We ran r2SCAN+rVV10 on the reaction O-GaEt2* + H2O2 → O-GaEt(OOH)* + C2H6 (co-reactant's ligand exchange; following O-H* + GaEt3 → O-GaEt2* + C2H6; the grafted Ga is bonded to one O and one OH of the surface) on hydroxylated α-cristobalite SiO2(101) (single silanols, 4.9 OH/nm²) (in-plane supercell area of 1.63 nm²) (remark: includes a rearrangement of the surface) and found that its ZPE correction to the pre-reaction adsorption energy is 0.04 eV.